When the reaction Ru(PhEt)(Et-chd) → Ru(PhEt)* + Et-chd (Ru(PhEt)(Et-chd) = (1-ethyl-1,4-cyclohexadiene)(ethylbenzene)ruthenium) on H-terminated 4H-SiC(0001) (one H per surface Si atom) (0.98 nm² slab cell, gas phase at 10 Pa) is calculated with transition-state theory on HSE06-D3(BJ)//r2SCAN+rVV10 (remark: r2SCAN+rVV10 missed its lab check on sticking probabilities; a lower path may exist; a structure isn't fully relaxed; crowded by its periodic images; on the hexagonally stacked one of this polytype's two terraces; the saddle may be that of another motion), the Arrhenius activation energy of the reaction from the adsorbed state (250 °C) is 1.72 eV, the log10 of the rate constant of the reaction from the adsorbed state in s⁻¹ (250 °C) is -2.7, the log10 of the reverse rate constant in s⁻¹ (250 °C) is 2.3 and the log10 of the reaction probability per collision (250 °C) is -12.5.
We ran transition-state theory on rev-vdW-DF2//r2SCAN+rVV10 on the reaction Ru(PhEt)(Et-chd) → Ru(PhEt)* + Et-chd (with further changes of bonds; Ru(PhEt)(Et-chd) = (1-ethyl-1,4-cyclohexadiene)(ethylbenzene)ruthenium) on TiN(111), with a full layer of O in the places of the next N, and H on one O in three (0.93 nm² cell, gas at 10 Pa) (remark: this method missed its lab check on sticking probabilities; crowded by its periodic images; from a constrained structure, not a true saddle; with estimated vibrations) and found that its Arrhenius activation energy of the reaction from the adsorbed state (250 °C) is 1.38 eV and its log10 of the rate constant of the reaction from the adsorbed state in s⁻¹ (250 °C) is -2.8.
When the reaction [C6H5O]* + Ru(EtCp)2 → EtCp* + [C6H5O]Ru(EtCp) (Ru(EtCp)2 = bis(ethylcyclopentadienyl)ruthenium) at a full inhibitor layer of phenol (bound by phenol + OH* → C6H5O* + H2O; 4.1 per nm²) on amorphous SiO$_{2}$ with 4.1 OH per 100 Å² of surface (1.45 nm² slab cell, gas phase at 10 Pa) is calculated with transition-state theory on rev-vdW-DF2//r2SCAN+rVV10 (remark: not checked against measurements; from a constrained structure, not a true saddle; one patch of a glass that a learned potential made; the slab has a lower form; with estimated vibrations), the Arrhenius activation energy of the reaction from the adsorbed state (250 °C) is 5.78 eV, the log10 of the rate constant of the reaction from the adsorbed state in s⁻¹ (250 °C) is -44.6 and the log10 of the reaction probability per collision (250 °C) is -56.2.
When the reaction Hf(NMe2)4 → C8H23HfN4* + H* (by C-H scission; Hf(NMe2)4 = tetrakis(dimethylamido)hafnium) at a full inhibitor layer of benzoic acid (bound by PhCOOH → C7H5O2* + ½ H2; 2.0 per nm²) on bare tungsten(110) (1.48 nm² slab cell, gas phase at 10 Pa) is calculated with transition-state theory on rev-vdW-DF2//r2SCAN+rVV10 (remark: not checked against measurements; with estimated vibrations), the Arrhenius activation energy of the reaction from the adsorbed state (250 °C) is 0.69 eV, the log10 of the rate constant of the reaction from the adsorbed state in s⁻¹ (250 °C) is 1.8, the log10 of the reverse rate constant in s⁻¹ (250 °C) is 4.5 and the log10 of the reaction probability per collision (250 °C) is -11.0.
When the reaction MoCl3(μ-O)* + H2 → MoHCl2(μ-O)* + HCl on Si(100)-(2×1), with one H on each dimer atom, carrying the product of MoOCl4 → MoOCl3* + Cl* (opening one of the surface's Si-Si bonds) (1.18 nm² slab cell, gas phase at 10 Pa) is calculated with transition-state theory on r2SCAN+rVV10 (remark: not checked against measurements; a lower path may exist; the precursor's own reaction is doubtful), the Arrhenius activation energy of the reaction from the adsorbed state (250 °C) is 0.89 eV, the log10 of the prefactor of the reaction from the adsorbed state in s⁻¹ (250 °C) is 10.0, the log10 of the rate constant of the reaction from the adsorbed state in s⁻¹ (250 °C) is 1.4 and the log10 of the reaction probability per collision (250 °C) is -11.6.
We ran transition-state theory on r2SCAN+rVV10 on the reaction Ru(tmm)(CO)3 → C7H5O3Ru* + H* (by C-H scission; Ru(tmm)(CO)3 = tricarbonyl(trimethylenemethane)ruthenium) at a full inhibitor layer of p-toluidine (bound by toluidine → C7H8N* + ½ H2; 1.9 per nm²) on bare ruthenium(0001) (1.57 nm² slab cell, gas phase at 10 Pa) (remark: not checked against measurements; the inhibitors move aside, over an unknown barrier; with estimated vibrations) and found that its Arrhenius activation energy of the reaction from the adsorbed state (250 °C) is 1.18 eV, its log10 of the prefactor of the reaction from the adsorbed state in s⁻¹ (250 °C) is 12.5, its log10 of the rate constant of the reaction from the adsorbed state in s⁻¹ (250 °C) is 1.1 and its log10 of the reaction probability per collision (250 °C) is -11.8.
We ran transition-state theory on optB88-vdW//r2SCAN+rVV10 on the reaction O-H* + MoO2(acac)2 → O-MoO2(acac)* + Hacac (MoO2(acac)2 = bis(acetylacetonato)dioxomolybdenum) at a full inhibitor layer of acetic acid (bound by AcOH + OH* → C2H3O2* + H2O; 5.4 per nm²) on amorphous Al2O3 with 7.2 OH per nm² (1.11 nm² cell, gas at 10 Pa) (remark: not checked against measurements; crowded by its periodic images; one patch of a glass that a learned potential made; the inhibitors move aside, over an unknown barrier; the reference layer relaxed to a lower form; the slab has a lower form; with estimated vibrations) and found that its Arrhenius activation energy of the reaction from the adsorbed state (250 °C) is 2.61 eV and its log10 of the rate constant of the reaction from the adsorbed state in s⁻¹ (250 °C) is -15.0.
When the reaction [C2H3O2]* + MoCl5 → Cl* + [C2H3O2]MoCl4 at a full inhibitor layer of acetic acid (bound by AcOH + OH* → C2H3O2* + H2O; 3.4 per nm²), less one molecule per cell, on amorphous WO$_{3}$, OH coverage 4.1 nm⁻² (native WOx model) (1.46 nm² slab cell, gas phase at 10 Pa) is calculated with transition-state theory on rev-vdW-DF2//r2SCAN+rVV10 (remark: not checked against measurements; from a constrained structure, not a true saddle; one patch of a glass that a learned potential made; with estimated vibrations), the Arrhenius activation energy of the reaction from the adsorbed state (400 °C) is 1.31 eV, the log10 of the rate constant of the reaction from the adsorbed state in s⁻¹ (400 °C) is 3.4, the log10 of the reverse rate constant in s⁻¹ (400 °C) is 5.9 and the log10 of the reaction probability per collision (400 °C) is -7.5.
We ran transition-state theory on HSE06-D3(BJ)//r2SCAN+rVV10 on the reaction Cl* + aniline → NHPh* + HCl on chlorinated ($\bar{1}$11) surface of monoclinic HfO$_{2}$ with terminal and bridging Cl coverages of 2.3 and 6.9 nm⁻², respectively (1.31 nm² slab cell, gas phase at 10 Pa) (remark: r2SCAN+rVV10 missed its lab check on sticking probabilities; a lower path may exist; includes the strain of a crowded layer; the saddle may be that of another motion) and found that its Arrhenius activation energy of the reaction from the adsorbed state (250 °C) is 1.41 eV, its log10 of the rate constant of the reaction from the adsorbed state in s⁻¹ (250 °C) is -2.3, its log10 of the reverse rate constant in s⁻¹ (250 °C) is 8.3 and its log10 of the reaction probability per collision (250 °C) is -13.3.
When the reaction [C8H17O3P]H* + HfCl4 → [C8H17O3P]HfCl3* + HCl at a full inhibitor layer of octylphosphonic acid (bound by OctPO3H2 + NH2* → PC8H18O3* + NH3; 4.3 per nm²) on amorphous Si$_{3}$N$_{4}$ film surface with NH$_{2}$ and NH site densities of 4.3 and 4.3 nm⁻², respectively (1.16 nm² slab cell, gas phase at 10 Pa) is calculated with transition-state theory on ωB97M-V//r2SCAN+rVV10 (remark: not checked against measurements; from a constrained structure, not a true saddle; its edge-sharing tetrahedra may be unusually reactive; one patch of a glass that a learned potential made; the slab has a lower form; the top may be a constrained point on the way into the layer; with estimated vibrations), the Arrhenius activation energy of the reaction from the adsorbed state (250 °C) is 1.19 eV, the log10 of the rate constant of the reaction from the adsorbed state in s⁻¹ (250 °C) is -0.3 and the log10 of the reaction probability per collision (250 °C) is -12.6.
When the reaction Hf(MeCp)2Me2 → Hf(MeCp)2Me* + Me* (Hf(MeCp)2Me2 = dimethylbis(methylcyclopentadienyl)hafnium) at a full inhibitor layer of butanethiol (bound by BuSH → C4H9S* + ½ H2; 6.1 per nm²) on bare copper(111) (1.48 nm² slab cell, gas phase at 10 Pa) is calculated with transition-state theory on optB88-vdW//r2SCAN+rVV10 (remark: not checked against measurements; a higher saddle may lie on the way; a surface atom is drawn up, over an unknown barrier; from a constrained structure, not a true saddle; the top may be a constrained point on the way into the layer; with estimated vibrations), the Arrhenius activation energy of the reaction from the adsorbed state (250 °C) is 3.34 eV, the log10 of the rate constant of the reaction from the adsorbed state in s⁻¹ (250 °C) is -20.0 and the log10 of the forward rate per site in s⁻¹, ignoring the reverse reaction (250 °C) is -28.8.
We ran transition-state theory on optB88-vdW//r2SCAN+rVV10 on the reaction [C8H18O3P]* + Mo(CO)6 → [C8H18O3P]Mo(CO)5* + CO at a full inhibitor layer of octylphosphonic acid (bound by OctPO3H2 → PC8H18O3* + ½ H2; 5.9 per nm²) on bare molybdenum(110) (1.54 nm² slab cell, gas phase at 10 Pa) (remark: not checked against measurements; from a constrained structure, not a true saddle; with estimated vibrations) and found that its Arrhenius activation energy of the reaction from the adsorbed state (250 °C) is 12.06 eV, its log10 of the rate constant of the reaction from the adsorbed state in s⁻¹ (250 °C) is -107.2 and its log10 of the reaction probability per collision (250 °C) is -120.0.
When the reaction MoO2Cl2 → MoO2Cl* + Cl* at a full inhibitor layer of trimethoxy(propyl)silane (bound by Si(nPr)(OMe)3 → SiC6H15O3* + ½ H2; 1.8 per nm²) on bare Pt(111) (1.67 nm² cell, gas at 10 Pa) is calculated with transition-state theory on rev-vdW-DF2//r2SCAN+rVV10 (remark: not checked against measurements; from a constrained structure, not a true saddle; the top may be a constrained point on the way into the layer; with estimated vibrations), the Arrhenius activation energy of the reaction from the adsorbed state (400 °C) is 0.23 eV and the log10 of the forward rate per site in s⁻¹, ignoring the reverse reaction (400 °C) is 0.8.
When the reaction Ge-H* + MoCl5 → Ge-MoCl4* + HCl on Si$_{0.5}$Ge$_{0.5}$(100)(2×1) at 1 ML H coverage (one H on each dimer atom) (1.22 nm² slab cell, gas phase at 10 Pa) is calculated with transition-state theory on r2SCAN+rVV10 (remark: this method missed its lab check on sticking probabilities; one random arrangement of the alloy), the Arrhenius activation energy of the reaction from the adsorbed state (250 °C) is 0.52 eV, the log10 of the prefactor of the reaction from the adsorbed state in s⁻¹ (250 °C) is 12.4, the log10 of the rate constant of the reaction from the adsorbed state in s⁻¹ (250 °C) is 7.4, the log10 of the reverse rate constant in s⁻¹ (250 °C) is 8.5 and the log10 of the reaction probability per collision (250 °C) is -2.1.
We ran transition-state theory on r2SCAN+rVV10 on the reaction MoCl5 → MoCl4* + Cl* at a full inhibitor layer of acetic acid (bound by AcOH + OH* → C2H3O2* + H2O; 4.1 per nm²) on Mo native oxide, modeled as a-MoO$_{3}$ with 4.1 OH/nm² (1.46 nm² slab cell, gas phase at 10 Pa) (remark: not checked against measurements; a structure isn't fully relaxed; from a constrained structure, not a true saddle; may be too low, as electrons probably enter the slab's coarsely sampled conduction band; one patch of a glass that a learned potential made; the reference layer relaxed to a lower form; the top may be a constrained point on the way into the layer; with estimated vibrations) and found that its Arrhenius activation energy of the reaction from the adsorbed state (400 °C) is 0.47 eV, its log10 of the prefactor of the reaction from the adsorbed state in s⁻¹ (400 °C) is 13.2, its log10 of the rate constant of the reaction from the adsorbed state in s⁻¹ (400 °C) is 9.7 and its log10 of the forward rate per site in s⁻¹, ignoring the reverse reaction (400 °C) is 3.3.
We ran transition-state theory on optB88-vdW//r2SCAN+rVV10 on the reaction Ru(EtCp)2 → Ru(EtCp)* + EtCp* (Ru(EtCp)2 = bis(ethylcyclopentadienyl)ruthenium) at a full inhibitor layer of butanethiol (bound by BuSH → C4H9S* + ½ H2; 7.0 per nm²) on bare rhodium(111) (0.99 nm² slab cell, gas phase at 10 Pa) (remark: not checked against measurements; a surface atom is drawn up, over an unknown barrier; from a constrained structure, not a true saddle; its electronic state is in doubt; r2SCAN+rVV10's magnetism here may be an artefact; the top may be a constrained point on the way into the layer; with estimated vibrations) and found that its Arrhenius activation energy of the reaction from the adsorbed state (250 °C) is 4.74 eV, its log10 of the rate constant of the reaction from the adsorbed state in s⁻¹ (250 °C) is -32.7 and its log10 of the reaction probability per collision (250 °C) is -44.0.
We ran transition-state theory on optB88-vdW//r2SCAN+rVV10 on the reaction RuCp2 → C10H9Ru* + H* (by C-H scission; RuCp2 = bis(cyclopentadienyl)ruthenium) on bare Ir(111) (1.02 nm² cell, gas at 10 Pa) (remark: r2SCAN+rVV10 missed its lab check on sticking probabilities; a higher saddle may lie on the way; crowded by its periodic images; the adsorbed molecule has a nearly broken bond) and found that its Arrhenius activation energy of the reaction from the adsorbed state (250 °C) is 1.32 eV and its log10 of the rate constant of the reaction from the adsorbed state in s⁻¹ (250 °C) is 0.5.
When the reaction [C4H9S]* + Hf(NMe2)4 → NMe2* + [C4H9S]Hf(NMe2)3 (Hf(NMe2)4 = tetrakis(dimethylamido)hafnium) at a full inhibitor layer of butanethiol (bound by BuSH + OH* → C4H9S* + H2O; 5.8 per nm²) on hydroxylated h-La$_{2}$O$_{3}$(0001) with 10.0 OH nm⁻² (1.20 nm² slab cell, gas phase at 10 Pa) is calculated with transition-state theory on rev-vdW-DF2//r2SCAN+rVV10 (remark: not checked against measurements; from a constrained structure, not a true saddle; the slab has a lower form; the surface has many forms, and lower ones may exist; with estimated vibrations), the Arrhenius activation energy of the reaction from the adsorbed state (250 °C) is 9.91 eV, the log10 of the rate constant of the reaction from the adsorbed state in s⁻¹ (250 °C) is -88.3 and the log10 of the reaction probability per collision (250 °C) is -103.2.